First-principles data

La2InGe (Amm2) by HSE12s => DOS within ~0.4 eV of EF 0.715 states/eV per atom
Mn3FePdNi5 (Pmm2) by r2SCAN (remark: doubtful: it relaxed to a cell whose proportions differ from the given one's by over 8%) => magnetic moment per atom 1.83 μB/atom
Sr2NiCu, (10-10)-oriented film, ≈7-Å-thick layer with the outermost Cu substituted by Ag, indices in the ordered crystal's lattice basis by SCAN+rVV10 (remark: doubtful) => DOS within ~0.2 eV of EF 0.689 states/eV per atom
Y2ZrAs3 (I4/mmm), (110) slab, slab thickness = 11.2 Å by r2SCAN => work function 3.50 eV
CaGe2O5 (Pbam), point defect Nb(Ge) (6-fold site), 1 out of 8 by r2SCAN => substitution energy -2.12 eV
Ag4Cu (P4/nmm), (101) slab, slab thickness = 11.3 Å by HSE06 => theoretical band gap 0.00 eV
Fe4Pt4Ni5 (P-1), neutral point defect V(Fe), 26-atom cell, μi = μi(pure element) by r2SCAN => defect formation enthalpy ΔHf 1.79 eV
YLuS3 (Cmcm), (110) slab, slab thickness = 3.6 Å by mBEEF => electron affinity (EA) 4.54 eV